NbPd6Sn [P4/mmm]; r²SCAN; volume 15.7 Å³/atom
tetragonal CsBrF [I4/mmm, no. 139]; LDA; formation energy -2.10 eV/atom